DFT results

HSE06 + SOC gives p-type transport in Ga4SnO8 (C2/m, No. 12) a maximum S²σ/τ at 300 K of 11 ×10¹⁰ W/(m K² s), a maximum S²σ/τ at 600 K of 16 ×10¹⁰ W/(m K² s) and a maximum S²σ/τ at 900 K of 19 ×10¹⁰ W/(m K² s). DFT-r2SCAN predicts that Sc5Sb4S (I4/mmm, No. 139) has an average on-site force constant of Sc of 95 N/m, an average on-site force constant of Sb of 131 N/m and an average on-site force constant of S of 77 N/m.